Compound	Symmetry	Method	Remark	Energy relative to the composition-weighted average of Mg2Pt2Ga and Mg2Au2Ga in their Immm forms [meV atom⁻¹]
Mg2PtAuGa	C2/c	HSE	doubtful	-8.491